With DFT (r2SCAN), we obtain for F_O in low-density a-InGaZnO₄ (4.75 g/cm³) (charge -1, as a fluoride ion, with two electrons trapped near it, with F bonded to Ga at 1.84 Å, Zn at 2.00 Å) (remark: a learned potential made the glass; in a larger cell the conduction band may take its electrons) an ω_max of the defect (harmonic, host fixed) of 507 cm-1 and a net atomic charge of that F from Bader analysis of -0.78 e.